{"formula": "an O dangling bond (backed by one Al) with added H near the interface of amorphous Al2O3 on monolayer MoS2", "case": "0.3 Å into the amorphous Al2O3 from interface 2", "xc": "r²SCAN+rVV10", "remark": "one site in one model; shallow levels aren't counted; a lower structure may be missing; a form with H as a separate proton is probably lower", "energetically favoured defect charge q throughout the energy gap of single-layer MoS2 [e]": 0.00}